DFT results

Compound  Symmetry  System  Functional  Remark  Solution energy E_sol at solute saturation [eV]  Solute relaxation volume [Å³ per solute atom]
Ba2In  #62  dilute Cu impurity  r2SCAN  it replaces In  0.41  -6.7
Cu3AsS4  #215  dilute Si impurity  r2SCAN  it replaces As  -0.21  -7.1
V2AlC MAX phase  -  dilute La impurity  r2SCAN  it replaces Al  3.25  13.0
CuAu-type NiPt  -  dilute Si impurity  r2SCAN  it replaces Ni  0.45  2.2